Computed values

| Formula | Space group | Theory | Result |
|---|---|---|---|
| Sn$_3$Se$_5$ | P2$_1$/m | r2SCAN+rVV10 | net spin moment 0.00 μB per atom |
| Zn2TiO3 | P-6m2 | r2SCAN+U | volume 12.6 Å3/atom |